When Ag2 Cr1 (Cmcm, #63) (on the lattice of CrPt2) is calculated with DFT (r2SCAN), the calculated energy band gap is 0.00 eV. We ran DFT (r2SCAN) on Pd2CoNiSb8 (P-1) (-0.75% biaxial strain in the (001) plane) and found that its longest Sb bond length in the first coordination shell is 2.842 angstrom and its (001) out-of-plane strain is 0.462 %.